- Cu2HgCl4 [I-42m]: PBEsol formation energy -0.52 eV per atom
- rhombohedral InScO$_3$ (indium scandium oxide) [R3m]: WC (remark: doubtful: it includes the strain energy of another functional's geometry) formation energy -2.54 eV per atom
- Fe2Pt2Pd3 [I4/mmm]: MACE-MPA-0 (machine-learned potential) formation energy -0.10 eV per atom
- rhombohedral Mn$_2$NiCuSb$_2$ (manganese nickel copper antimonide) [R3m]: RPBE (remark: doubtful: it includes the strain energy of another functional's geometry) formation energy -0.08 eV per atom